First-principles data

crystal, space group, system, method, remark, result
Ge2HfNbTa2, No. 63, at 2.5 GPa, BEEF-vdW, -, density of states within about 0.4 eV of the Fermi energy 0.478 states/eV per atom
Mg2Sc4Pd3Zn3, Imm2, -, DFT-PBEsol, -, density of states within about 0.4 eV of the Fermi energy 0.586 states/eV per atom; mixing energy relative to Sc2PdZn and Mg2PdZn in the Fm-3m structure -24.39 meV atom⁻¹
Al3Nb2TaTi3W3, No. 35, -, rev-vdW-DF2, -, density of states within about 0.4 eV of the Fermi energy 0.585 states/eV per atom
Nb2Ni, C2/m, -, BLYP, -, density of states within about 0.4 eV of the Fermi energy 0.862 states/eV per atom
Zr6Ag3AlIn2, Cmmm, -, DFT-r2SCAN, -, density of states within about 0.4 eV of the Fermi energy 0.737 states/eV per atom; maximum zone-centre vibrational frequency of the computational cell 259.6 cm^-1; mixing energy relative to Zr2AgAl and Zr2AgIn in the P4/mmm structure 8.497 meV atom⁻¹
Si2Te3, P-31m, -, DFT (LDA), -, density of states within about 0.4 eV of the Fermi energy 0.282 states/eV per atom; polycrystalline shear modulus in the Voigt-Reuss-Hill approximation 14.75 GPa; isotropic Young's modulus in the Voigt–Reuss–Hill (VRH) scheme 38.83 GPa; elastic stiffness constant C11 90.32 GPa; elastic stiffness constant C12 35.65 GPa; elastic stiffness constant C13 17.14 GPa
NiS (nickel(II) sulfide), No. 225, -, DFT-HSE06, "doubtful: a missing or small moment may come from starting with too little spin, or none", density of states within about 0.4 eV of the Fermi energy 0.498 states/eV per atom; maximum zone-centre vibrational frequency of the computational cell 300.4 cm^-1
Hf2MoNi2VZr2, No. 107, -, DFT-r2SCAN, -, density of states within about 0.4 eV of the Fermi energy 0.818 states/eV per atom; spin polarisation in the vicinity of the Fermi level -13.34 %; maximum zone-centre vibrational frequency of the computational cell 222.3 cm^-1; largest atomic spin magnetic moment 2.318 μ_B; mixing energy relative to HfZrMoNi and HfZrVNi in the P4mm structure -18.53 meV atom⁻¹
Mo3S5SnTe3, No. 156, -, r2SCAN+D3(BJ), doubtful, density of states within about 0.4 eV of the Fermi energy 0.189 states/eV per atom
Ru3V2Zn, No. 123, -, DFT (LDA), -, density of states within about 0.4 eV of the Fermi energy 0.729 states/eV per atom
In4LuS8Sc, No. 12, -, optB88-vdW, -, density of states within about 0.4 eV of the Fermi energy 0.392 states/eV per atom
HfMg3N3Zr5, No. 8, -, OFR2, -, density of states within about 0.4 eV of the Fermi energy 0.586 states/eV per atom